Calculated properties

A neutral vacant O site (VO) (6-fold site) in barium lead ruthenium oxide Ba₂PbRuO₆ in I4/m, #87 (30-atom cell, from the pure elements) was studied in PBEsol, where its ΔE_f equals 2.02 eV. A neutral vacant P site (VP) in La2 Ni2 P1 Sb1 in P-6m2, #187 (24-atom cell, from the pure elements) was studied in PET-OMat-S (machine-learned potential), where its ΔE_f equals 3.90 eV. A neutral Na-on-Mn antisite in Na2MnSnSe4 in P-4 (32-atom cell, from the pure elements) was studied in PBEsol, where its ΔE_f equals -0.82 eV. A neutral vacant Sr site (VSr) in strontium lanthanum indium nitride SrLa₂InN in P4/mmm, #123 (30-atom cell, from the pure elements) was studied in r2SCAN, where its ΔE_f equals 1.93 eV.